Simulation summary

(101) face of α-cristobalite (SiO2) bearing 4.9 single silanols (≡Si–OH) per square nanometre, reaction O-WCl5* + H → O-WCl4* + HCl (ligand's removal by a hydrogen atom; following O-H* + WCl6 → O-WCl5* + HCl; the grafted W is bonded to one O of the surface), 1.63 nm² cell; RPBE//r2SCAN+rVV10 (remark: not checked against measurements); ΔE_rxn (separated reactants → separated products): -2.31 eV